Computed values

crystal	system	theory	remark	result
periclase (MgO)	Pb dopant on a Mg site, most stable geometry for each charge state	DD-r2SCAN	not checked against measurements	isotropic principal value of the elastic dipole (positive if it expands the crystal) (charge +2, Fermi level at the valence band top) 13.8 eV
3C-Ag	substitutional Ti atom	RPBE	the same calculation in PBEsol missed its lab check	isotropic principal value of the elastic dipole (positive if it expands the crystal) -0.5 eV